Computed values

## HfTi2Ni3PdAs4 (space group No. 6)
r²SCAN results
average Bader volume of Hf: 13.3 Å³
average Bader volume of Ti: 10.3 Å³
average Bader volume of Ni: 12.8 Å³
average Bader volume of Pd: 16.8 Å³
average Bader volume of As: 20.1 Å³

## Hf2CoNiIr2Al2 (space group No. 115)
r²SCAN results
distance between the nearest cobalt and aluminum atoms: 2.67 angstrom
distance between the nearest iridium and aluminum atoms: 2.67 angstrom
distance between the nearest hafnium and iridium atoms: 2.68 angstrom
distance between the nearest hafnium and nickel atoms: 2.68 angstrom

## K2CuCl3 (space group Pnma)
HSE results
calculated Eg: 4.07 eV

## La3Pd2Cu9 (space group No. 71)
r²SCAN results
hyperbolic spectral bandwidth Δ(ħω): 0.00 eV
average interband ε₂ between 800 and 2500 nm: 43

## ordered Hf0.5Zr0.5S2 (space group No. 12)
r2SCAN+rVV10 results
hafnium electric field gradient (Vzz): -1.54 ×10²¹ V/m²
asymmetry parameter of the electric field gradient at Hf: 0.55
magnitude of the Hf quadrupole coupling constant: 125 MHz
highest NQR transition frequency for Hf: 26.0 MHz
zirconium electric field gradient (Vzz): -0.52 ×10²¹ V/m²
asymmetry parameter of the electric field gradient at Zr: 0.03

## NpSnF6 (space group No. 225)
r²SCAN results
energy above the convex hull: 113 meV/atom
cohesive energy Ec: 4.92 eV per atom
D_calc: 4.13 g/cm³
SOC-corrected formation energy: -3.300 eV per atom

## MgPd2F8 (space group No. 12)
r²SCAN results
magnetic transition temperature from mean-field theory (MFT): 504 K
Weiss constant θ: -492 K

## Sr2Eu2P2O (space group No. 139)
r2SCAN+rVV10 results
mean atoms-in-molecules (AIM) charge on Sr: 1.42 e
mean atoms-in-molecules (AIM) charge on Eu: 1.34 e
mean atoms-in-molecules (AIM) charge on P: -2.03 e
mean atoms-in-molecules (AIM) charge on O: -1.46 e

## Hf3Ru4Zn (space group No. 123), ruthenium-99 Mössbauer spectra
r²SCAN results
site-averaged isomer shift δIS (rel. to Ru metal): -0.21 mm/s

## KTP-type KSnO(PO4)
r²SCAN results
3p-projected electron count per K site in the occupied bands: 6.0
VBM-referenced center of mass of the occupied K 3p partial DOS: -11.19 eV
5s-projected electron count per Sn site in the occupied bands: 0.7
VBM-referenced center of mass of the occupied Sn 5s partial DOS: -7.09 eV
5p-projected electron count per Sn site in the occupied bands: 0.9
VBM-referenced center of mass of the occupied Sn 5p partial DOS: -4.59 eV

## Hf3Rh4Cu (space group No. 47)
r²SCAN results
interband ε2 at 3 eV: 18
interband ε2 at 5 eV: 13

## TaPd2Te3 (space group No. 11)
r2SCAN+rVV10 results
N(EF): 0.36 per eV per atom